Calculated properties

Within DFT-LDA, a (001) slab of Ta₂TiC₃ (space group Immm, no. 71) (t_film = 18.8 Å) is found to have an electron work function of 4.37 eV.
A (110) slab of PdAsSe (space group P2₁3, no. 198) (t_film = 12.9 Å) was studied in WC, where its electron work function equals 5.11 eV.
I substituting for Se in a sheet of Al2SeS (1 in 9) was studied in DFT-LDA (remark: doubtful), where its electron work function equals 4.41 eV.
A (100) slab of CoAuGeSi (space group Pmn2₁, no. 31) (t_film = 3.6 Å) was studied in GGA-PBE, where its electron work function equals 4.55 eV.
Within r2SCAN meta-GGA, the (100) surface of Hf2CSi (space group Pmn21) (6.4 Å film) is found to have an electron work function of 4.11 eV.
Within r2SCAN meta-GGA, a (110) slab of NbNiSi (space group F4̄3m, no. 216) (t_film = 7.9 Å) is found to have an electron work function of 4.79 eV.
Within GGA-PBEsol, a (111) slab of Sc₃Al (space group Pm3̄m, no. 221) (t_film = 10.1 Å) is found to have an electron work function of 3.79 eV.
Within r2SCAN meta-GGA, a thin (111)-oriented layer of Sn (thickness ≈ 8 Å) is found to have an electron work function of 3.77 eV.
Within GGA-PBE, a (010) slab of NbW₂ (space group Fmmm, no. 69) (t_film = 11.4 Å) is found to have an electron work function of 4.66 eV.
Within GGA-PBEsol, the (100) surface of LuNi2B2C (space group I4/mmm) (5.1 Å film) is found to have an electron work function of 4.01 eV.
A (001) slab of MoPt2-type VNi₂ (t_film = 3.7 Å) was studied in GGA-PBEsol, where its electron work function equals 4.55 eV.
A (110) slab of rock-salt LaTe (t_film = 11.3 Å) was studied in GGA-PBEsol, where its electron work function equals 2.85 eV.